DFT results

With ωB97X-D3(BJ), we obtain for an intermediate of the gas-phase oxidative addition Ru(Me-amd)2(CO) + HI → RuH(Me-amd)2I(CO) (singlet, with both the old and the new bonds; Me-amd: N,N'-dimethylacetamidinate) an I–H distance (bond broken in the reaction) of 2.21 Å, a MBO(I–H) for the bond broken during the reaction of 0.16, a distance between the Ru and I atoms that become bonded in the reaction of 2.70 Å, a Mayer bond order of the new Ru–I bond made by the reaction of 0.86, a distance between the Ru and H atoms that become bonded in the reaction of 1.56 Å and a Mayer bond order of the new Ru–H bond made by the reaction of 0.75.